Computed values

- decomposition step of surface-bound cyclic C(CH$_3$)(O)CHCHCHCH to cyclic C(CH$_3$)(O)CHCCHCH plus adsorbed H on Rh(100): harmonic transition-state theory on RPBE//rev-vdW-DF2 log10(k$_f$/s⁻¹) at 200 °C 4.1, log10(k$_f$/s⁻¹) at 300 °C 5.7, log10(k$_f$/s⁻¹) at 400 °C 6.9, log10 of the reverse rate constant in s⁻¹ at 300 °C, per site at unit coverages 9.2